Calculated properties

crystal; symmetry; system; functional; remark; result
hafnium nitride; Fm-3m; bromine hopping between interstitial positions, at rest Br takes a site of N and pushes that atom out, under 1 bar of Br2, as if the solution stayed dilute and no compound formed; r2SCAN + harmonic transition-state theory; "not checked against measurements; the small cell strains the interstitial, raising its energy; the small cell strains the saddle, raising its energy"; "log10 of the permeability in atoms/(m s) (100 °C) -156.0; log10 of the permeability in atoms/(m s) (400 °C) -78.9; log10 of the permeability in atoms/(m s) (800 °C) -43.0"
a single Co adatom on Al(111) with In in a quarter of its top layer; -; -; DFT-PBEsol; "not checked against measurements; the adatom is metastable, as it's lower once it enters or rearranges the surface; functionals disagree on its spin; the added element's arrangement is assumed"; "hopping diffusion barrier in the easiest direction 0.751 eV; barrier for exchange with a surface atom 0.357 eV"
cubic SrTiO3 (Pm-3m) doped with Ta on 12.5% of the Ti sites (2.1×10²¹ cm⁻³); -; periodic array of neutral dopants, at the undoped r2SCAN lattice, no spin-orbit coupling; DFT-r2SCAN; "not checked against measurements; forms that distort the whole host were lower"; "shift of the valence band edge on doping (aligned at the host's cores) -0.178 eV; spectral weight kept by the valence band edge 99 %; share of the valence band edge on Ta 0.0 %; shift of the conduction band edge on doping (aligned at the host's cores) 0.072 eV; spectral weight kept by the conduction band edge 98 %; share of the conduction band edge on Ta 9.3 %"
boron nitride; -; N primary knock-on atom (PKA), hexagonal BN structure, bonded to 3 B, 192-atom cell at 0 K, at r2SCAN+rVV10's lattice, kicked about 3° off [11-20], 33° from pointing at a bonded neighbour, on a line that passes 0.1 Å from the N atom 2.5 Å ahead, one trajectory after a recoil of 32.6 eV; DFT-r2SCAN; not checked against measurements; potential energy over the perfect crystal's (at the trajectory's highest frame) 24.63 eV
isolated neutral Lu–Lu diatomic system; -; lowest electronic state found, classical scattering by the repulsive part of the potential, by centre-of-mass energy; scalar-relativistic MP2; "not checked against measurements; far from CCSD(T), as second order isn't enough"; momentum-transfer cross section (at 100 eV) 4.97 Å²
(101) surface of α-cristobalite SiO2 bearing 2.4 trimethylsiloxy and 2.4 OH groups per square nanometer; -; "F atom (bonded to Ti; one of 4 alike) of intact adsorbed TiF4, coverage 0.61 per nm²"; r2SCAN ΔSCF on r2SCAN+rVV10 geometries; "its lab check passed, but had no case like this; one of several forms of this termination"; core-level F 1s binding energy (from the vacuum level of the adsorbate-free surface, calibrated to one measured line) 690.52 eV
the aqueous cleavage of the Si-N bond of Si(OH)3-N(CH3)SiH3 (a cluster model of SiCN) by OH⁻; -; 3 further explicit waters, etchant at 1 mol/L, associative path; LC-ωPBE-D3(BJ)/SMD//B3LYP-D4; "this method missed its lab check; ωB97M-V's Si-N barriers are far below those from measured etch rates"; "Gibbs energy barrier at 25 °C (largest rise from the reactants or any minimum reached first) 62.8 kJ/mol; log10 of the Eyring rate per bond in s⁻¹ (25 °C, 1 mol/L of etchant) 1.8"
bare Si0.5Ge0.5(100) in the p(2×2) buckled-dimer reconstruction; -; Si atom (bonded to 3 C and Cl) of intact adsorbed SiMe3Cl, coverage 0.82 per nm²; r2SCAN+rVV10; "one random arrangement of the alloy; at best metastable, as a reacted form is lower"; "bond length Si-C 1.85 Å; bond length Si-Cl 2.16 Å; height above the adsorbate-free surface's top heavy atom 2.8 Å"
C dangling bond with three Si neighbors and an added Cl atom near the polar 4H-SiC/SiO2 interface; -; 0.9 Å into the 4H-SiC from interface 2, the C face, (000-1), of 4H-SiC against SiO2; DFT-r2SCAN; "one site in one model; the site was built around H, so may be tight; a lower structure may be missing; not checked against measurements"; "passivation reaction energy (negative if exothermic) exchanging atoms with Cl2 molecules (Fermi level at mid-gap of 4H-SiC) 0.58 eV; passivation reaction energy (negative if exothermic) from HCl, releasing 1/2 H2 (Fermi level at mid-gap of 4H-SiC) 1.55 eV"
gas-phase reaction [LiMe]2 → 2 LiMe; -; -; a collision-limit estimate on CCSD(T)//PBE0-D3(BJ); not checked against measurements; "log10 of an upper bound on the high-pressure rate constant in s⁻¹ (200 °C) -4.7; log10 of an upper bound on the high-pressure rate constant in s⁻¹ (300 °C) -1.1; log10 of an upper bound on the high-pressure rate constant in s⁻¹ (400 °C) 1.4"
a single Nb adatom on Mo(211); -; -; transition-state theory on PBEsol with r2SCAN+rVV10's prefactor; "the same calculation in r2SCAN+rVV10 missed its lab check on barriers; the prefactor is assumed, and may be tenfold off"; "rate per path of exchange with a surface atom (25 °C) 2.2e-09 s⁻¹; rate per path of exchange with a surface atom (100 °C) 3.7e-05 s⁻¹; rate per path of exchange with a surface atom (250 °C) 2.5 s⁻¹; rate per path of exchange with a surface atom (400 °C) 1200 s⁻¹"
gaseous CuCp(NCMe); -; name: (acetonitrile)(cyclopentadienyl)copper; binary-encounter-Bethe (BEB) theory on G0W0 levels//ωB97X-D3(BJ); not checked against measurements; "total electron-impact ionization cross section at 8 eV 0.418 Å²; total electron-impact ionization cross section at 10 eV 1.30 Å²; total electron-impact ionization cross section at 12 eV 2.28 Å²; total electron-impact ionization cross section at 15 eV 4.67 Å²; total electron-impact ionization cross section at 20 eV 9.10 Å²; total electron-impact ionization cross section at 30 eV 15.9 Å²"
bare zinc-blende ZnS(110); -; N atom (bonded to 2 C and Si, and to Zn of the surface) of intact adsorbed SiMe3(NMe2), coverage 0.82 per nm²; PBEsol ΔSCF on r2SCAN+rVV10 geometries; not checked against measurements; core-level N 1s binding-energy shift (relative to N bonded to 2 C and Si in gaseous SiMe3(NMe2)) 0.80 eV
the reaction NH3* + O* → NH2* + OH* on Ir(100); -; -; RPBE//rev-vdW-DF2; not checked against measurements; reaction energy (each species adsorbed separately) -0.26 eV
β-phase Si3N4(0001) at coverages of 6.0 NH2 nm⁻² and 6.0 NH nm⁻²; -; "reaction N-SiH2(NHtBu)* + H → N-SiH2* + tBuNH2 (ligand's removal by a hydrogen atom; following N-H* + SiH2(NHtBu)2 → N-SiH2(NHtBu)* + tBuNH2; the grafted Si is bonded to one NH of the surface), 1.50 nm² cell"; HSE06-D3(BJ)//r2SCAN+rVV10; "not checked against measurements; the saddle covers only part of the step"; "activation barrier (from the adsorbed state) 0.46 eV; transition-state energy (relative to the separated reactants) 0.46 eV; reverse barrier (from the adsorbed products) 0.32 eV"
monoclinic hafnia; P2_1/c; vacancy–tungsten complex (V_O–W_Hf), charge +2, spin 1, on the O site with 3 Hf at a mean 2.08 Å, about C1 symmetry, nucleus: O with 1 W at 2.17 Å and 3 Hf at 2.17 to 2.23 Å, 2.17 Å from the atom with the most spin; DFT-HSE06; -; "principal ¹⁷O hyperfine value (smallest in size) -0.56 MHz; principal ¹⁷O hyperfine value (middle in size) -3.71 MHz; principal ¹⁷O hyperfine value (largest in size) -8.20 MHz; core-polarization part of the isotropic ¹⁷O hyperfine coupling 1.32 MHz"
anatase-structured TiO2–HfO2 ordered as a (100) superlattice; -; 2 and 1 cation planes in turn, stress-free, space group Imma; DD-PBE0 on r2SCAN+rVV10 geometries; "not checked against measurements; functionals give different space groups"; computed band gap 3.9 eV
4H-SiC(000-1) surface with every top C atom bearing one H, once 6.1 O/nm² have been adsorbed; -; reaction H2O(g) → O(surface) + H2(g), 0.98 nm² cell; RPBE//r2SCAN+rVV10; "r2SCAN+rVV10 missed its lab check on metals; a rebuilt layer, which a real surface needn't reach; on the hexagonally stacked one of this polytype's two terraces; this coverage is unstable against its neighbours, or a lower structure was missed"; mean reaction energy (from zero up to this coverage) 0.35 eV
Al vacancy near the interface of SiO2 on polar Al0.25Ga0.75N surfaces; -; 1.4 Å into the Al0.25Ga0.75N from interface 2, the N face, (000-1), of Al0.25Ga0.75N against SiO2, at a site bonded to 4 N; DFT-HSE06; "one site in one model; this method missed its lab check"; effective correlation energy U (charge -2) 0.88 eV
clean (-111) surface of monoclinic ZrO2; -; ordered monolayer of the sulfonic acid C10H5F17O3S (R-SO3H → RSO3* + H*, R = 1H,1H,2H,2H-perfluorodecyl, H* on a surface anion), 3.38 molecules per nm², 3 per cell; optB88-vdW on rev-vdW-DF2 geometries; "this kind of calculation missed its lab check; such changes were mostly too negative"; change in work function on coating (the step in the vacuum level, with no band bending) 0.67 eV
sapphire (aluminum oxide); -; silver incorporated on the aluminum sublattice (Ag_Al), net spin 1 μB at charge -1 and 0 μB at charge -2; DFT-HSE06; -; "mass-weighted displacement ΔQ between the charge states (-1/-2) 3.95 amu^½ Å; largest displacement of an atom between the charge states (-1/-2) 0.35 Å"
amorphous In-Ga-Zn oxide (In:Ga:Zn = 4:1:1); -; In atom (bonded to 5 O at 2.05 to 2.19 Å) (the lower in coupling of 2 such), defect-free, quenched sample 5; LAK on r2SCAN geometries; "such values missed their lab check, which had only other elements; a learned potential made the glass; the sign means little, as η is near 1"; quadrupole coupling C_Q of ¹¹⁵In -169 MHz
non-crystalline In-Zn oxide of metal composition In:Zn = 1:2; -; "Zn atom (neighbours O at 1.95, 1.96 and 2.03 Å; H at 1.60 Å; nearest metal Zn at 2.69 Å; 1.6 Å from the defect) at interstitial H (charge -1; as H on metal; nearest metals Zn at 1.6 Å, In at 1.8 Å, Zn at 2.4 Å, Zn at 2.9 Å and Zn at 3.1 Å)"; LAK on r2SCAN geometries; "such values missed their lab check; a learned potential made the glass; usually not the lowest form at this charge"; "quadrupole coupling C_Q of ⁶⁷Zn -14.7 MHz; field-gradient asymmetry η 0.46"
gaseous Sb(NCO)3⁻; -; doublet, anion of: tris(isocyanato)antimony; ωB97X-D3(BJ); -; zero-point energy 1.042 eV